DFT results

Task: estimate the DFT (r2SCAN) result for BiIrK2O6 (110) (Fm-3m, #225).
Answer: surface formation energy 0.39 J m⁻²

Q: What does r2SCAN+rVV10 give for AgGe2P3 (001) (Cmc2_1, #36) (remark: may be polar)?
A: The surface formation energy is 0.96 J m⁻².

Q: What does r2SCAN+rVV10 give for KMg2PSb (101) (P4/nmm, #129)?
A: The surface formation energy is 0.43 J m⁻².

Task: estimate the DFT (r2SCAN) result for C40 NbSi2 (0001) (P6_222, #180).
Answer: surface formation energy 2.39 J m⁻²

Task: estimate the DFT-PBEsol result for the (051) surface of Cr5C4N (Amm2) (no spin).
Answer: surface formation energy 3.79 J m⁻²

Task: estimate the DFT (r2SCAN) result for CHf4N3 (10-11) (P6_3mc, #186).
Answer: surface formation energy 2.26 J m⁻²

Q: What does DFT (r2SCAN) give for B7BeZr4 (0001) (P-6m2, #187)?
A: The surface formation energy is 3.39 J m⁻².

Q: What does DFT (r2SCAN) give for BaCl2F2Zn (110) (Cmc2_1, #36) (remark: perhaps lowered by a distortion)?
A: The surface formation energy is 0.27 J m⁻².

Q: What does r2SCAN+rVV10 give for B4Gd2IrMn (101) (P2_1/m, #11)?
A: The surface formation energy is 1.80 J m⁻².

Q: What does r2SCAN+rVV10 give for Ca3GeSe4 (0001) (R-3m, #166) (remark: may be polar)?
A: The surface formation energy is 1.76 J m⁻².

Task: estimate the DFT-PBEsol result for the (001) surface of TiPt4Zn2Al (P4/mmm).
Answer: surface formation energy 1.80 J m⁻²

Q: What does DFT (r2SCAN) give for normal spinel Ga2MgO4 (310)?
A: The surface formation energy is 1.44 J m⁻².